Simulation summary

orthorhombic ordered Mg$_{0.2}$Cd$_{0.2}$Hg$_{0.6}$S (100) surface in Imm2, 6.2 Å slab by PBE -> E$_{vac}$ − E$_{CBM}$ 4.5 eV
monoclinic YNbO$_{4}$ (001) surface in P2/c, 5.3 Å slab by PBE0@PBE -> E$_{vac}$ − E$_{CBM}$ 2.0 eV
rhombohedral YAlO$_{3}$ (11-20) surface in R-3c, 5.3 Å slab by WC -> E$_{vac}$ − E$_{CBM}$ 2.1 eV
rock-salt BaO (001) surface in Fm-3m, 8.2 Å slab by r2SCAN -> E$_{vac}$ − E$_{CBM}$ 0.8 eV; vs experiment: BaO (Fm-3m): electron affinity 1 eV (single crystal, approximate value, optical)
Sn2S3Se in Cm, sheet, 4 layers by r2SCAN+D3(BJ)-ATM (remark: doubtful) -> E$_{vac}$ − E$_{CBM}$ 5.1 eV
rhombohedral CdCl$_{2}$ in R-3m, 2D sheet, 2 layers thick by HSE06 -> E$_{vac}$ − E$_{CBM}$ 3.9 eV
trigonal InGaNAs (11-20) surface in P3m1, 5.6 Å slab by LDA -> E$_{vac}$ − E$_{CBM}$ 4.8 eV
1T-HfSe$_{2}$ in P-3m1, 2D sheet, 3 layers thick by HSE06@PBE -> E$_{vac}$ − E$_{CBM}$ 4.7 eV
scheelite-type ZrGeO$_{4}$ (001) surface, 10.5 Å slab by BLYP -> E$_{vac}$ − E$_{CBM}$ 3.5 eV
monoclinic ordered Ga$_{0.25}$Al$_{0.75}$As (010) surface in Cm, 9.9 Å slab by r2SCAN -> E$_{vac}$ − E$_{CBM}$ 3.8 eV
monoclinic ordered BiSbSe$_{1.5}$Te$_{1.5}$ in Cm, 2D sheet, 2 layers thick by vdW-DF-C09 (remark: doubtful) -> E$_{vac}$ − E$_{CBM}$ 5.1 eV
InSb-I (110) surface, 7.0 Å slab by revPBE -> E$_{vac}$ − E$_{CBM}$ 4.2 eV; vs experiment: electron affinity 4.59 eV (single crystal, (110) face, photoelectric threshold minus gap)
monoclinic SnPb$_{2}$Mg$_{3}$Se$_{6}$ (010) surface in C2/m, 12.4 Å slab by PBEsol -> E$_{vac}$ − E$_{CBM}$ 3.5 eV
ordered AlTe$_{0.5}$Se$_{0.5}$, 2D sheet by r2SCAN (remark: doubtful) -> E$_{vac}$ − E$_{CBM}$ 3.5 eV
rutile GeO$_{2}$ (001) surface, 4.3 Å slab by PBE+rVV10L -> E$_{vac}$ − E$_{CBM}$ 6.3 eV
CdSnCl$_{4}$, 2D sheet by PBE -> E$_{vac}$ − E$_{CBM}$ 3.8 eV
anatase HfO$_{2}$ (110) surface, 5.6 Å slab by PBEsol -> E$_{vac}$ − E$_{CBM}$ 2.9 eV; vs experiment: HfO2 (phase not stated): electron affinity 2.7 eV
orthorhombic ordered W$_{0.5}$Mo$_{0.5}$Te$_{2}$ in Pmma, 2D sheet, 2 layers thick by r2SCAN -> E$_{vac}$ − E$_{CBM}$ 3.8 eV
monoclinic ordered Sn$_{0.5}$Ge$_{0.5}$Se$_{0.5}$Te$_{0.5}$ in Pm, 2D sheet, 2 layers thick by PBE (remark: doubtful) -> E$_{vac}$ − E$_{CBM}$ 3.5 eV
α-NaS (10-10) surface in P-62m, 11.1 Å slab by HSE06@PBE -> E$_{vac}$ − E$_{CBM}$ 3.0 eV
monoclinic ScInS$_{3}$ (010) surface in Cm, 3.8 Å slab by LDA -> E$_{vac}$ − E$_{CBM}$ 4.6 eV
wurtzite InN (11-20) surface in P6$_{3}$mc, 7.0 Å slab by LDA -> E$_{vac}$ − E$_{CBM}$ 5.1 eV; vs experiment: InN (P63mc): electron affinity 5.8 eV (approximate)
trigonal InGaAlAs$_{3}$ (11-20) surface in P3m1, 8.1 Å slab by LDA -> E$_{vac}$ − E$_{CBM}$ 4.3 eV
ordered Sn$_{0.25}$Ge$_{0.75}$O, 2D sheet by LDA (remark: doubtful: it relaxed to a cell whose proportions differ from the given one's by over 8%) -> E$_{vac}$ − E$_{CBM}$ 3.3 eV